Computed values

A Zn atom (bonded to 4 O; 3.38 Å from the defect) at interstitial H (charge -1; as a hydroxyl; nearest metals Ga at 2.3 Å, Zn at 2.6 Å, Ga at 2.6 Å, In at 2.8 Å and In at 2.8 Å) in amorphous In-Ga-Zn oxide (In:Ga:Zn = 2:1:3) was studied in r2SCAN meta-GGA (remark: such values missed their lab check; a learned potential made the glass; metals trap two of the electrons, and in HSE06 such forms are almost never as stable as charge +1; includes a lasting rearrangement of the glass), where its quadrupole coupling C_Q of ⁶⁷Zn equals 19.8 MHz and its field-gradient asymmetry η equals 0.59.
Within DD-r2SCAN, C_Si-Hf_Si in β-Si3N4 (ground-state configuration in each charge state) (remark: the supercell may bias an open shell's anisotropy; not checked against measurements) is found to have a lowest principal value of the elastic dipole (positive if it expands the crystal) (charge +1, Fermi level at the valence band top) of 1.5 eV, a middle principal value of the elastic dipole (positive if it expands the crystal) (charge +1, Fermi level at the valence band top) of 4.6 eV and a highest principal value of the elastic dipole (positive if it expands the crystal) (charge +1, Fermi level at the valence band top) of 27.6 eV.
Al_Ga-Li_Ga in beta-Ga2O3 (charge 0, spin 1, on the Ga site with 4 O at a mean 1.84 Å and the Ga site with 6 O at a mean 2.00 Å, about C1 symmetry, nucleus: O with 3 Ga at 1.85 to 1.99 Å, 3.94 Å from the atom with the most spin) was studied in DD-PBE0 on HSE06 geometries, where its isotropic ¹⁷O hyperfine coupling a equals -15.5 MHz, its axial ¹⁷O hyperfine coupling b (A∥ = a + 2b) equals -10.6 MHz, its quadrupole coupling eQVzz/h of ¹⁷O equals 3.70 MHz and its net spin on the atom (in its Voronoi cell) equals 0.119 electrons.
Within HSE06-D3(BJ)//r2SCAN+rVV10, the reaction H2Se(g) → SeH* + H* (dissociative adsorption; SeH goes to the In atom and H to the P atom) at the two atoms of one dimer (bare In and bare P) on clean InP(001)-2×4 mixed-dimer model (in-plane supercell area of 2.77 nm²) (remark: r2SCAN+rVV10 missed its lab check on barriers) is found to have an activation barrier (from the adsorbed state) of 0.23 eV, a transition-state energy (relative to the separated reactants) of -0.42 eV and a reverse barrier of 1.05 eV.
Within rev-vdW-DF2, the reaction HCOOH* → HCO* + OH* on Rh(111) precovered with 1.3 hfac per nm² (1.57 nm² cell, hfac: hexafluoroacetylacetonate) (remark: the barrier may be too high, as the path starts above the reactants' lowest state) is found to have a C-O distance in the transition state (breaking bond) of 2.02 Å, a magnitude of the transition state's imaginary frequency (rigid slab) of 266 cm-1, a net Bader charge on the adsorbate in the transition state of -0.48 e and a zero-point correction to the forward barrier of -0.08 eV.
Within r2SCAN ΔSCF, S on As's site next to a vacancy of As in CuAu-I ordered InGaAs2 in P-4m2 (In and Ga in alternate (001) planes (the real alloy is mostly random), charge 0, atom: In with 1 Ga at 2.71 Å, 2 As at 2.79 to 2.80 Å and 1 In at 2.92 Å, part of the defect) (remark: such values missed their lab check, which had only other elements; one k-point can split like atoms by about 0.3 eV) is found to have a core-level In 3d binding-energy shift (relative to the perfect crystal) of -0.22 eV, an initial-state part of the In 3d shift (relative to the perfect crystal) of -0.03 eV and a final-state (screening) part of the In 3d shift (relative to the perfect crystal) of -0.19 eV.
Within PBE0-D3(BJ)//ωB97X-D3(BJ), the gas-phase oxidative addition Rh(hfac)(CO)2 + CH3OH -> RhH(CH3O)(hfac)(CO)2 (hfac = hexafluoroacetylacetonate) (hfac: hexafluoroacetylacetonate) (remark: the same calculation in ωB97M-V missed its lab check on activation energies) is found to have an activation enthalpy at 298 K (from separated reactants, singlet path) of 173.6 kJ/mol.
Within RPBE//r2SCAN+rVV10, the etch step (*Ge)(*GeH)2GeF + F2(g) → (*Ge)(*GeH)GeF2 + *GeHF (F2 breaking the Ge-Ge chain bond) on H/Ge(110) at a coverage of one H on every top-layer Ge atom (simulation cell of 1.36 nm²) (remark: not checked against measurements; the molecule's second half may instead land elsewhere or escape) is found to have a reaction energy (from the separated reactants to the product) of -4.70 eV.
Ru(acac)2(CO)2 adsorbed on Ru(0001) precovered with 5.7 CO per nm² (1.59 nm² cell, acac: acetylacetonate) was studied in rev-vdW-DF2, where its longest Ru-O bond length within the adsorbate equals 2.17 Å, its longest C-O bond length within the adsorbate equals 1.35 Å and its longest Ru-C bond length within the adsorbate equals 2.09 Å.
t-HfO2 (P42/nmc) doped with N and H at 3.12% and 3.12% of the anion positions, respectively (fully relaxed Hf32O60N2H2 supercell) was studied in r2SCAN+rVV10, where its density equals 10.571 g/cm³ and its effective polar phonon frequency equals 148 cm-1.
the aqueous cleavage of the Si-N bond of Si(NHSiH3)3-NH2 (a cluster model of silicon nitride) by NH2O⁻ (3 further explicit waters, etchant at 1 mol/L, associative path) was studied in B3LYP-D4/C-PCM (remark: this method missed its lab check; a lower path may exist; ωB97M-V's Si-N barriers are far below those from measured etch rates), where its Gibbs energy rise at 25 °C (between the two points that set ωB97M-V's barrier) equals 90.9 kJ/mol.
Within HSE06 hybrid DFT, Ga on Al's site next to Mg on Al's site in theta-Al2O3 in C2/m (charge 0, spin 1/2, on the Al site with 4 O at a mean 1.77 Å and the Al site with 6 O at a mean 1.93 Å, about C1 symmetry, nucleus: O with 2 Al at 1.72 to 1.73 Å and 1 Mg at 1.96 Å, 2.87 Å from the atom with the most spin) (remark: HSE06, which gave the structure, may spread the hole too far) is found to have an isotropic ¹⁷O hyperfine coupling a of -5.00 MHz, an axial ¹⁷O hyperfine coupling b (A∥ = a + 2b) of -5.82 MHz, a quadrupole coupling eQVzz/h of ¹⁷O of 3.00 MHz, a field-gradient asymmetry η of 0.30, a net spin on the atom (in its Voronoi cell) of 0.032 electrons and a net s spin on the atom (in its PAW sphere) of 0.001 electrons.